amorphous Si73Sr27 oxide was studied in r2SCAN with HSE06's shift (remark: a learned potential made the glass), where its theoretical band gap energy by the Tauc method equals 6.47 eV and its refractive index (633 nm) equals 1.570. a-Sn₂₅.₇Hf₇.₇O₆₆.₇ was studied in r2SCAN with HSE06's shift (remark: a learned potential made the glass), where its theoretical band gap energy by the Tauc method equals 2.76 eV and its refractive index (633 nm) equals 2.078.